Crystal; Space group; Case; Theory; Remark; Result
trigonal YOF; -; native yttrium interstitial, in the growth that favours it most; r2SCAN with HSE06 band edges; -; formation energy in the +1 charge state with the Fermi level at the valence band maximum -0.18 eV
CaTiO3(100) (Pnma)/BiAlO3(11-20) (R3c) heterojunction; -; -; r2SCAN+rVV10 with HSE06 band edges; this method missed its lab check; conduction band offset ΔEc (positive if lower in BiAlO3) -0.17 eV
CH3CsN2O; P2_12_12_1, orthorhombic; -; r2SCAN+rVV10; -; "√⟨u²⟩ per Cartesian component for Cs at 298 K 0.161 Å; √⟨u²⟩ per Cartesian component for C at 298 K 0.135 Å; √⟨u²⟩ per Cartesian component for O at 298 K 0.165 Å; √⟨u²⟩ per Cartesian component for N at 298 K 0.163 Å; √⟨u²⟩ per Cartesian component for H at 298 K 0.192 Å"
MnCoP6; C2/m, monoclinic; -; r2SCAN with spin–orbit coupling; -; "m_orb(Mn) for M ∥ [3 0 −4] 0.023 μB; m_orb(Co) for M ∥ [3 0 −4] 0.002 μB; orbital moment μL of Mn for b-axis magnetisation 0.019 μB"